monoclinic hafnium(IV) oxide, (Cu_i + Zr_Hf) complex, charge +2, spin 1/2, about C1 symmetry, nucleus: Zr with 7 O at 2.04 to 2.26 Å, part of the defect, 3.8 Å from the atom with the most spin by r²SCAN on HSE06 geometries (remark: hardly checked against measurements for such a metal; the isotropic part lacks core polarization; in a test radical the isotropic part was over 25% off the all-electron value) → ⁹¹Zr anisotropic hyperfine coupling constant b (A∥ = a + 2b) -0.84 MHz